Task: estimate the r2SCAN+D4 result for Ge2As2Se5 [P-3m1].
Answer: formation energy from the elements -0.12 eV atom⁻¹

Q: What does r2SCAN meta-GGA give for tetragonal Li3AuAl4Te8 [P-4, no. 81]?
A: The formation energy from the elements is -0.73 eV atom⁻¹.

Q: What does r2SCAN meta-GGA give for tetragonal TiIn3 [I4/mmm, no. 139]?
A: The vF (rms) is 5.34 10⁵ m/s, the a-axis plasma frequency is 4.11 eV, the Drude plasma frequency for E ∥ b is 4.11 eV and the Drude plasma frequency for E ∥ c is 3.71 eV.

Q: What does HSE06 hybrid DFT give for chalcopyrite BeCN2 (temperature: 300, grain: 20)?
A: The maximum directional lattice thermal conductivity κ_lat at T = 300 K (BTE with HSE06 force constants) is 525.64 W m-1 K-1, the HSE06-BTE average κ_lat at 300 K with no isotope scattering is 514.23 W m-1 K-1, the four-phonon scattering fraction for heat-carrying phonons at 300 K (BTE, HSE06) is 1.4 %, the phonon mean-free-path at a normalised accumulated thermal conductivity of 0.5 at 300 K (Peierls–Boltzmann equation, HSE06) is 260.3 nm, the BTE-calculated a-axis lattice thermal conductivity κL at T = 300 K at the HSE06 level is 497.87 W m-1 K-1 and the lattice thermal conductivity along the b axis at 300 K from the Boltzmann transport equation with HSE06 is 497.87 W m-1 K-1.

Q: What does r2SCAN meta-GGA give for a (112)-oriented tetragonal PrNi2B2C surface [I4/mmm, no. 139] (spin polarization neglected)?
A: The vacuum work function is 3.67 eV.

Task: estimate the rev-vdW-DF2 result for rhombohedral In3Te4 [R-3m, no. 166].
Answer: ρ 6.53 g/cm^3, E_compound − E_competing phases -2 meV per atom and density of states at the Fermi level 0.22 per eV per atom

Task: estimate the r2SCAN meta-GGA result for trigonal Mg2AlSi2 [P-3m1, no. 164].
Answer: formation energy from the elements 0.19 eV atom⁻¹

Q: What does r2SCAN, with independent particles give for trigonal Ca3La3Bi2Te4 [P-3m1, no. 164]?
A: The film extinction coefficient at 248 nm is 1.92 and the real part of the film's complex refractive index at 248 nm is 2.53.

Q: What does Boltzmann equation in the hybrid HSE06 give for orthorhombic LuCuO3 [Pnma, no. 62]?
A: The relative coherence contribution to the lattice thermal conductivity at 300 K (BTE, HSE06) is 4.71 %, the anisotropy factor κ_lat(max)/κ_lat(min) at T = 300 K from the BTE with the HSE06 hybrid functional is 2.41, the HSE06-BTE phonon thermal conductivity at 300 K, minimised over all directions is 4.02 W m-1 K-1, the mean fractional phonon linewidth ⟨Γ/ω⟩ at T = 300 K from HSE06 is 1.6 % and the average lattice thermal conductivity at 300 K (HSE06) is 6.4 W m-1 K-1.

Task: estimate the r2SCAN+rVV10 result for tetragonal Sr15LaBi12Br4 [I4/mmm, no. 139] (remark: the magnetic order is undecided).
Answer: magnetization M 0.00 μB/atom

Measurements on Sc2O3 (Ia-3) find a band gap of 6.3 eV (bixbyite).
Q: What does G₀W₀@r2SCAN give for cubic scandium sesquioxide [Ia-3, no. 206] (start: r²SCAN)?
A: The minimum over k of Ec(k) − Ev(k) in r2SCAN-based G0W0 is 6.54 eV and the smallest vertical gap minus band gap by single-shot GW on r2SCAN orbitals is 0.00 eV.

Q: What does r2SCAN+rVV10 give for rhombohedral ZnGa4P4S [R3m, no. 160]?
A: The LTC in the direction of easiest heat flow at 300 K from the phonon Boltzmann equation at the r2SCAN level is 36.10 W m-1 K-1.

Q: What does r2SCAN meta-GGA give for Sc6ZrN7 [R-3m]?
A: The magnetization M is 0.00 μB/atom.

Task: estimate the G₀W₀@r2SCAN, with spin-orbit coupling where it matters, at 300 K result for Ga2GeTe [Pmn21] (start: r²SCAN, carriers: holes).
Answer: hole DOS effective mass (G0W0) 0.67 m_e

Q: What does G₀W₀@r2SCAN give for hexagonal SrHgZn4 [P-6m2, no. 187]?
A: The G0W0 electron lifetime at 2 eV is 9.4 fs, the G0W0 electron inelastic mean free path at 2 eV is 6.8 nm, the G0W0 electron inelastic mean free path at 5 eV is 1.8 nm, the G0W0 quasiparticle lifetime of holes 2 eV below the Fermi level is 5.2 fs and the inelastic mean free path (IMFP) of 2 eV holes from G₀W₀ is 4.9 nm.

Task: estimate the r2SCAN meta-GGA result for orthorhombic InGa18AlN20 [Pmm2, no. 25].
Answer: bulk modulus B0 193 GPa

Task: estimate the r2SCAN meta-GGA result for tetragonal LiGe [I4_1/amd, no. 141].
Answer: formation energy from the elements -0.19 eV atom⁻¹

Task: estimate the HSEsol result for cubic Ga4SnS4 [Pa-3, no. 205].
Answer: formation energy from the elements -0.68 eV atom⁻¹

Task: estimate the HSE06 hybrid DFT result for tetragonal Rb2ZnGaAs2Br [I-4m2, no. 119].
Answer: computed minimum direct band gap 0.28 eV

Q: What does r2SCAN+rVV10 give for hexagonal W2Si3As3TeS3 [P-6, no. 174]?
A: The formation energy from the elements is -0.38 eV atom⁻¹.

Task: estimate the r2SCAN meta-GGA result for rhombohedral Na4Sn2P2Cl3 [R-3m, no. 166].
Answer: ρ 3.28 g/cm^3, E_compound − E_competing phases 3 meV per atom, cohesive energy per atom 3.22 eV atom⁻¹ and density of states at the Fermi level 0.12 per eV per atom

Q: What does r2SCAN+U give for orthorhombic Cs2Cu2Mo3O12 [P2_12_12_1, no. 19]?
A: The computed energy gap is 2.49 eV.

Task: estimate the r2SCAN+U result for monoclinic Mn2HF3 [C2/m, no. 12].
Answer: bulk modulus B0 83 GPa

Q: What does r2SCAN+DMFT at 600 K with a fixed double counting give for orthorhombic MnFe2Ge2 [Pmma, no. 51]?
A: The T_vis of a 10 nm metal film from DMFT is 26 %, the paramagnetic gap from the DMFT optics calculation is 0.0 eV, the DMFT optical conductivity integrated up to 0.5 eV, normalized to the band-structure value is 68 %, the α(5000 nm) from DMFT is 27.4 per μm, the R(5000 nm) from DMFT is 83 % and the solar-weighted absorptance of a smooth, flat surface from dynamical mean-field theory is 46 %.